With ωB97M-V/SMD//B3LYP-D4 with no outer waters, we obtain for the complexation of aqueous [CrO2(OH)2] by C2H4O2 to form [CrO3(C2H4O2)] with loss of H2O (ligand, in any protonation state: acetate) (remark: not checked against measurements, and ωB97M-V/SMD's mean absolute error on binding constants is 9.3 log units) a log K at 25 °C of -3.8 and a ΔrG° at 25 °C of 21.7 kJ/mol.
Calculations on polar o-HfO2 with 6.25% of the cations replaced by La and 1.56% of the O sites left vacant as compensation (film constrained in plane to the (001) net of the polar phase, biaxially strained by +2%, own lowest-energy orientation, alloy modeled by one Hf30La2O63 SQS) with r²SCAN+rVV10 (remark: not checked against measurements) yield an energy above the polar Pca2_1 film of -15.8 meV per formula unit.
Calculations on the metal atom (of those within 4 Å) whose 1s level changes most at interstitial H (charge +1) in amorphous In-Ga-O with In:Ga = 2:1 with r²SCAN ΔSCF (remark: not checked against measurements; a learned potential made the glass; without the cell's charged background, about 0.2 eV higher per unit of positive charge; some sites include a lasting rearrangement of the glass) yield an In 3d ⟨ΔEb⟩ over 19 In sites (zero at the mean In binding energy of the film without defects) of 0.18 eV, an In 3d binding energy minus its mean value in the defect-free film (minimum over 19 In sites) of -0.22 eV, an In 3d binding energy minus its mean over In atoms in the defect-free film, highest of 19 sites where the atom in question is In of 0.51 eV, an average In 3d binding energy shift of the 5 In atoms coordinated by 5 O, with respect to the In average in the defect-free film of 0.20 eV and an average In 3d binding energy shift of the 14 In atoms coordinated by 6 O, with respect to the In average in the defect-free film of 0.17 eV.
With RPBE on r²SCAN geometries, we obtain for an additional lithium atom in the amorphous MoN matrix (initially placed in the largest voids and relaxed, averaged over sites) (remark: not checked against measurements; a learned potential made the glass; the glass settled further at some sites) an incorporation energy with respect to bulk Li of -0.73 eV.
With r²SCAN+rVV10//rev-vdW-DF2, we obtain for atomic Cl adsorbed on Si-terminated NiSi2(111) precovered with 13.0 Si per nm² (1.15 nm² cell) (remark: the same calculation in rev-vdW-DF2 missed its lab check on clean surfaces) a ΔE_ads (negative for stable adsorption) of -3.60 eV and a ΔE_ads relative to the clean surface (positive = weaker adsorption) of 0.07 eV.
Calculations on the reaction Ru(cymene)(chd)* → Ru(cyclo[C(CH(CH2)(CH3))CHCHC(CH3)CHCH])(chd)* + H* on Ru(10-15) precovered with 11.8 H per nm² (1.69 nm² cell, chd: 1,3-cyclohexadiene, cymene: p-cymene) with harmonic transition-state theory on r²SCAN+rVV10//rev-vdW-DF2 (remark: the same calculation in rev-vdW-DF2 missed its lab check on clean surfaces' barriers; an adsorbate's ring lies on the surface, and has nearly left its metal; an adsorbed state may be short-lived; it may split as it lands; the barrier may be far too high, as the path may not begin at the reactant's lowest pose; may be too fast, as any rise to the separated fragments isn't counted) yield a log10(kf/s⁻¹) at 200 °C of 0.0, a log10(kf/s⁻¹) at 300 °C of 2.0 and a log10(kf/s⁻¹) at 400 °C of 3.5.
With scalar-relativistic CCSD(T), we obtain for an isolated neutral V–Ru atom pair (b = 0 trajectory on the lowest electronic state found, as a function of relative translational energy) (remark: not checked against measurements) a classical turning point at 30 eV of 1.200 Å, a classical turning point at 100 eV of 0.993 Å, a classical turning point at 300 eV of 0.796 Å, a classical turning point at 1000 eV of 0.592 Å and a classical turning point at 3000 eV of 0.4089 Å.
Calculations on hafnium substituting for aluminum in AlSb (aluminum antimonide) (charge state +1, free-carrier scattering neglected, defect concentration 1 × 10²⁰ cm⁻³) with PBEsol (partly with r²SCAN force constants) + T-matrix and Boltzmann transport (remark: the same calculation in r2SCAN missed its lab check on dopants that give free carriers; the defect's scattering is probably a little low) yield a lattice thermal conductivity (T = 300 K, boundary mean free path Λb = 20 nm) of 3.42 W m⁻¹ K⁻¹, a lattice thermal conductivity (T = 300 K, boundary mean free path Λb = 100 nm) of 6.16 W m⁻¹ K⁻¹ and a lattice thermal conductivity (T = 300 K, boundary mean free path Λb = 1000 nm) of 9.76 W m⁻¹ K⁻¹.
With LAK on r²SCAN geometries, we obtain for an In atom (bonded to 5 O and 1 H; to 5 O without the defect; 1.86 Å from the defect) at interstitial H (charge -1; as H on metal; nearest metals In at 1.8 Å, In at 1.9 Å, Ga at 2.6 Å, Ga at 3.0 Å and Ga at 3.1 Å) in amorphous In-Ga oxide (In:Ga = 1:2) (remark: such values missed their lab check, which had only other elements; a learned potential made the glass; usually not the lowest form at this charge; includes a lasting rearrangement of the glass) a ¹¹⁵In NMR quadrupolar coupling parameter C_Q of 224 MHz.
Calculations on an isolated 0.85 nm thick (110) slab of AuAl2 (purple plague) (Fm-3m) (4-layer slab at 300 K, current in the [001] direction) with PBEsol on rescaled r²SCAN geometries (remark: not checked against measurements) yield a width-normalised Sharvin conductance GSh/W of 7.89 G₀/nm, a specific ballistic conductance Gb/A of 0.720 ×10¹⁵ S/m², a Sharvin conductance per unit area relative to the bulk value of 0.970 and a CRTA conductivity divided by the bulk value at identical τ of 0.688.
With r²SCAN+rVV10, we obtain for the band of the O-H stretch of weakly hydrogen-bonded OH bonded to Si (the lower in wavenumber of 2 such; one mode per cell) at the reacting site before the step O-H* + Si(nPr)Cl3 → O-SiCl3* + C3H8 on α-cristobalite SiO2(101) with 4.9 single silanols per nm² (1.6 nm² cell) (remark: not checked against measurements) a surface-normal component of the infrared intensity per cell of 18 km/mol.
Calculations on the gas-phase silylation Cu(iPr-amd) + SiHCl3 → Cu(SiCl3) + HiPr-amd (HiPr-amd: N,N'-diisopropylacetamidine, iPr-amd: N,N'-diisopropylacetamidinate) with ωB97X-D3(BJ) yield a distance between the newly bonded Cu and Si atoms in the first product of 2.23 Å, a Mayer bond order of the first product's new copper–silicon bond of 1.04, a q_Hirshfeld(Cu) in product 1 of 0.30 e, a d(H–N) of the new bond in the second product of 1.01 Å and a MBO(H–N) for the new bond in the second product of 0.98.
With HSE06 ΔSCF on r²SCAN geometries, we obtain for a defect pair of boron substituting for magnesium and gallium substituting for magnesium in MgO (magnesium oxide) (charge 0, atom: Ga with 4 O at 1.87 to 2.42 Å and 1 B at 1.91 Å, part of the defect) (remark: such values missed their lab check, which had only other elements) a Ga 2p core-level shift with respect to Ga_Mg in the +1 charge state of -0.99 eV.
Calculations on an O atom (bonded to 2 In and 1 Ga; 3.47 Å from the defect) at an O vacancy holding one H (charge +1; as H on metal; the missing O was bonded to 2 In and 2 Ga; nearest metals Ga at 1.9 Å, Ga at 2.2 Å, In at 2.4 Å, In at 2.4 Å and Zn at 3.5 Å) in a-In–Ga–Zn–O with cation ratio In:Ga:Zn = 2:3:1 with HSE06 on r²SCAN geometries (remark: such values missed their lab check; a learned potential made the glass) yield a ¹⁷O QCC (C_Q) of 6.50 MHz.
With HSE06 hybrid DFT, we obtain for a defect pair of arsenic substituting for nitrogen and a gallium interstitial in GaN (gallium nitride) (lowest-energy structure taken separately for each charge) (remark: not checked against measurements) a lowest eigenvalue of the elastic dipole tensor in charge state +3, with the Fermi level at the VBM (positive for lattice expansion) of 34.2 eV, a second-largest principal value of the elastic dipole tensor Pij at q = +3 with the Fermi level at the valence band edge (positive sign for expansion) of 41.7 eV and a largest principal value of the elastic dipole tensor in charge state +3 with the Fermi level at the VBM (positive for lattice expansion) of 42.2 eV.
Calculations on the gas-phase ligand exchange Ni(CH2CHCH2)Cp + SiF4 → NiCpF + SiF3CH2CHCH2 with r²SCAN-D4//ωB97X-D3(BJ) (remark: not checked against measurements) yield a H(products) − H(reactants) at 298 K of 160.3 kJ/mol.
With r²SCAN+rVV10, we obtain for a loss peak (mostly the bend of NH bonded to two Si) in the infrared difference spectrum (after less before, reacting groups only, field normal to the surface, 20 cm-1 line width) of the step O-H* + Hf(NMe2)4 → O-Hf(NMe2)3* + HNMe2 on β-Si3N4(0001) with 6.0 OH and 6.0 NH per nm² (1.5 nm² cell) (remark: not checked against measurements; the product may have lower forms) a decrease in IR intensity per cell (single-line equivalent, matched by peak height) of 11 km/mol.
Calculations on the ligand transfer F* + Hacac → acac* + HF, which hands acac to a top In atom (originally bonded to 3 O and 3 F) on fluorinated bixbyite In2O3(111), with 3.4 F per nm² (1.78 nm² cell) with HSE06-D3(BJ)//r²SCAN+rVV10 (remark: not checked against measurements; the ligand ends on another atom) yield an E(separated products) − E(most strongly bound state found) of 1.12 eV.
With ωB97M-V//r²SCAN+rVV10, we obtain for NF3 on bare wurtzite-structured ZnO(10-10) (coverage 0.75 per nm², reacted: split into NF (on O) and 2 × F (on Zn), 2 F-N bonds opened) (remark: not checked against measurements; other products may be lower) a reactive adsorption energy relative to the gas-phase molecule (negative = exothermic) of -2.91 eV.
Calculations on a 5-layer stack of BN in Ab Ca Bc Cb Ba stacking (sites labeled bottom to top, uppercase for anions and lowercase for cations) with rev-vdW-DF2 (remark: not checked against measurements; this method probably binds layers somewhat too strongly) yield a per-interface interlayer cohesive energy of 21.29 meV/Å².
With PBEsol on HSE06 geometries, we obtain for a Si dangling bond (backed by three Si) (charge 0; spin moment 1 μB; 0.8 Å into the Si from the interface; nearest its centre are Si at 0.0 Å, Si at 2.3 Å and Si at 2.3 Å) in a stack of SiO2 layer on the (001) surface of silicon (remark: atoms' shifts narrowly missed their lab check; one small model of the interface) a Si 2p ΔBE due to the defect (initial state, single atom, r = 4.0 Å from the defect centre) of -0.01 eV and an average initial-state O 1s BE shift due to the defect for 2 atoms 4.1 Å from its center of 0.00 eV.
Calculations on an In atom (bonded to 7 O at 2.08 to 2.64 Å) in amorphous In-Ga-O with In:Ga = 3:1 (non-defective cell, melt-quench realization 8) with LAK on r²SCAN geometries (remark: such values missed their lab check, which had only other elements; a learned potential made the glass) yield a ¹¹⁵In NMR quadrupolar coupling parameter C_Q of -135 MHz.
With r2SCAN meta-GGA, we obtain for interstitial O close to the interfaces between SiO2 and both polar basal faces of 4H-SiC (model 3) (2.8 Å into the amorphous SiO2 from interface 1, the Si face, (0001), of 4H-SiC against SiO2, bonded to 2 Si at charge 0, bonded to 2 Si at charge -2, Fermi level at the VBM of 4H-SiC, against O2 molecules) (remark: one site in one model; not checked against measurements) an E_f (q = -1) of 2.37 eV and an E_f (q = -2) of 3.93 eV.
Calculations on an O atom (bonded to 1 Si at 1.62 Å, 1 Al at 1.82 Å and 1 Ti at 2.23 Å; bonded to the added Al; 2.2 Å into the amorphous SiO2 from the electrode's outer plane) at Al on N's site (2.0 Å into the amorphous SiO2 from the electrode's outer plane) in a stack of TiN(001)/a-SiO2/TiN(001) stack with 1.7 extra O atoms per nm² with PBEsol ΔSCF on r²SCAN geometries (remark: atoms' shifts narrowly missed their lab check; one small model of the interface; atoms move off their sites; the shift's zero is unsure by a few tenths of an eV) yield a shift in the oxygen 1s core-electron binding energy from its mean between 3 and 5.5 Å from the metal in defect-free amorphous SiO2 of -0.63 eV, an initial-state component of the O 1s CLS vs. the mean line in defect-free a-SiO2 at 3–5.5 Å from the metal of 0.27 eV and a final-state relaxation contribution to the O 1s BE shift relative to the average for atoms 3 to 5.5 Å from the metal in pristine amorphous SiO2 of -0.90 eV.